Ca(H₂PO₄)₂·H₂O [P1̄, No. 2], (1̄23) surface plane, H-terminated, with H (out of CaH₄O₅), O (out of HPO₂), H₂O (out of CaH₄O₅), O (out of PO₂), PO (out of PO₂), H, CaH₂O₄ (out of CaH₄O₅), HPO (out of HPO₂), HPO₂, CaH₃O₅ (out of CaH₄O₅) and PO₂ beneath by r2SCAN+rVV10 → offset of occupied surface levels above the VB edge 0.37 eV, lowest empty surface level below the bottom of the conduction band 0.12 eV, directionally averaged tensile surface stress 0.3 N/m